DFT results

When Cr2CN (space group R-3m) (no spin) is calculated with PBE, the DOS near EF (about ±0.2 eV) is 1.433 states/eV per atom and the average electron speed at the Fermi level is 2.088 10⁵ m/s.
We ran LDA on AlCu (space group R-3m) (+1% biaxial strain in the (10-10) plane, other dimensions held) and found that its DOS near EF (about ±0.2 eV) is 0.323 states/eV per atom.
When SnInCu3Ni3 (space group Pmm2) (on the lattice of Ni3Au3InSn) is calculated with r2SCAN, the DOS near EF (about ±0.2 eV) is 0.742 states/eV per atom, the spin polarization P close to the Fermi level is -34.47 % and the largest local magnetic moment (spin contribution) is 0.608 μ_B.
We ran PBE on PtPdGe (space group Pm) (+0.8% biaxial strain in the (010) plane) and found that its DOS near EF (about ±0.2 eV) is 0.239 states/eV per atom, its total energy per atom referenced to zero strain is 0.513 meV per atom and its direction-averaged in-plane stress σip (positive for tension) is 0.745 GPa.